Calculated properties

Q: What does rVV10 give for SnMoSe4 (P-6m2)?
A: The lattice parameter a is 3.595 angstrom, the cell parameter along the c axis is 12.82 angstrom, the crystal density is 6.141 g cm⁻³ and the mean nearest-neighbour (NN) spacing is 2.690 angstrom.

Q: What does PET-OMAD-S (machine-learned potential) give for S1 Te2 Zn3 (P-3m1, #164)?
A: The incompressibility is 71 GPa.